Computed values

At the HSE level, ZnAuTi4C2 (P-6m2, hexagonal) shows an enthalpy of formation of -0.7 eV per atom.

At the SevenNet-l3i5 (machine-learned potential) level, ZnSnSeTe (Pm, monoclinic) shows an enthalpy of formation of -0.4 eV per atom.